formula; case; theory; result
gaseous WH6⁺; doublet, rearranged, cation of: tungsten hexahydride; ωB97X-D3(BJ); W-H distance (min.) 1.683 Å
gaseous WH6; name: tungsten hexahydride; ωB97X-D3(BJ); "minimum W–H distance between central atom and ligand 1.657 Å; maximum W–H distance (central atom to ligand) 1.709 Å; smallest ∠(H–W–H) 63 degrees; max. bond angle H-W-H 120 degrees"